Q: What does r2SCAN+rVV10 give for a normal Si-O bond in the near-interface region of SiO2 on the polar faces of GaN (1.3 Å into the amorphous SiO2 from interface 1, the Ga face, (0001), of GaN against SiO2, total charge 0, reaction: among the atoms of Si-O + HCl, a step that breaks O-H and forms O-H) (remark: one path at one site in one model; a more direct path may be much lower; not checked against measurements)?
A: The apparent reaction barrier measured from the isolated neutral site and gaseous HCl is -0.52 eV.